Computed values

DFT (r2SCAN) gives W5N6(11-23) surface (space group P6_3/mcm, hexagonal) a surface formation energy of 2.74 J/m^2.
r²SCAN+rVV10 gives the (110) surface of Hg2CdTe2S (space group Cmc21) a surface formation energy of 0.28 J/m^2.